| Formula | Space group | Case | Method | Remark | Density of states N(E) averaged over approximately E$_F$ ± 0.4 eV [states/eV per atom] |
|---|---|---|---|---|---|
| L12 titanium trialuminide | Pm$\bar{3}$m, no. 221 | iridium-on-aluminum substitution, 1 in 24 | PBEsol | - | 0.479 |
| orthorhombic Ba$_2$Pd$_4$SnSb$_3$ | C222, no. 21 | nickel-on-palladium substitution (site 2 of 3), 1 in 12 | r²SCAN | - | 0.508 |
| WTi5C4Si2 | P3m1 | neutral Ti vacancy (site 5 of 5), 48-atom cell | PBEsol | - | 0.328 |
| tetragonal Hf$_4$Zr$_8$Ag$_3$Au | I4/mmm, no. 139 | - | SCAN+rVV10 | - | 0.828 |
| tetragonal CaRuFeSi$_2$ | I$\bar{4}$m2, no. 119 | neutral missing silicon atom, 25-atom cell | r2SCAN+rVV10 | doubtful: the cells may be in different spin or electronic states, so their differences needn't come from the stated change | 0.573 |
| rhombohedral Sc$_3$Rh$_4$Cu | R$\bar{3}$m, no. 166 | - | r2SCAN+SOC | - | 0.406 |
| trigonal Ru$_2$Ni$_5$Ge$_2$Si$_2$ | P3m1, no. 156 | copper-on-nickel substitution (next to 1 Ge, 3 Ni, 6 Ru and 4 Si), 1 in 15 | PBEsol | - | 0.544 |
| HfWRuC | P-6m2 | neutral W vacancy, 32-atom cell | MGGAC | - | 0.561 |
| tetragonal BaLaTi$_2$O$_6$ | P4/mmm, no. 123 | neutral missing oxygen atom (site 2 of 3), 30-atom cell | r²SCAN | - | 0.329 |
| Sr2Pd4As3Sb | P-4m2 | neutral Sr vacancy, 30-atom cell | PBEsol | - | 0.526 |
| triclinic BaMg$_9$Al$_3$ | P$\bar{1}$, no. 2 | - | HSE06 | - | 0.348 |
| orthorhombic Ni$_8$Sn$_2$Sb | Immm, no. 71 | - | N12 | - | 0.746 |